formula & system & method & remark & reaction energy (each species adsorbed separately) [eV] \\
\hline
H$_2$O* → OH* + H* on O-precovered, Si-terminated tetragonal MoSi$_2$(112) (14.5 O/nm²) & 1.24 nm² cell & optB88-vdW//rev-vdW-DF2 & not checked against measurements; the surface itself rearranges; the layer rearranges into a lower form than its reference; the layer has a lower arrangement that the search missed; may include a further rebuilding of the surface & -0.53 \\